PBEsol+SOC gives Fr₂MoCuI₆ (francium molybdenum copper iodide) (space group Fm3̄m, No. 225) (at p = 0.5 GPa) (remark: not the ground state) a highest spin magnetic moment among all atomic sites of 2.402 Bohr magnetons and a largest orbital moment magnitude on any atom of 0.005 Bohr magnetons. PBEsol gives LaPdCuZn intermetallic (space group R3m, No. 160) (biaxial ε_∥ = -1.2%, (112̄0) plane) a V/N of 19 Å³ per atom. r2SCAN predicts that TaAg₂Cu₃ intermetallic (space group P4mm, No. 99) has an average DOS within approximately ±0.2 eV of the Fermi level of 0.479 states/eV per atom. HSE06 gives Cu₂YGaSe₄ (copper yttrium gallium selenide) (space group I4̄2m, No. 121) (in the Cu₂InGaSe₄ lattice) a computed band gap of 2.2 eV. PBEsol gives BeZnO2 (space group I-42d) (+1.5% biaxial strain in the (100) plane) a V/N of 9 Å³ per atom. MS-PBEl gives Sc2O2Se (space group P-3m1) (-3% uniaxial strain along [0001]) a V/N of 15 Å³ per atom. r2SCAN gives tantalum monosulfide (space group P6̄m2, No. 187) a Debye temperature Θ_D from the average sound velocity of 397.2 K. LDA gives Lu₂CdSiO₆ (space group R3̄, No. 148) (remark: doubtful: it includes the strain energy of another functional's geometry) a ΔH_f of -3.0 eV atom⁻¹.